1. Co (P6<sub>3</sub>/mmc, #194), (0001) cleavage through a layer of substitutional Nb on Co sites, 4.78 Nb per nm² or 1 per 4 primitive cells of the plane, neutral cell, cut between atomic planes 1.98 Å apart: r²SCAN+rVV10 on rescaled PBEsol geometries (remark: not checked against measurements) W<sub>sep</sub>(with Nb) − W<sub>sep</sub>(pure) per Nb atom for rigid cleavage -0.09 eV, ideal cleavage strength (rigid separation, estimated at the opening where the PBEsol stress peaks) 34.3 GPa, peak traction change Δσ<sub>max</sub>/σ<sub>max</sub>,0 relative to the pure crystal (estimated at the PBEsol peak opening) -6.8 %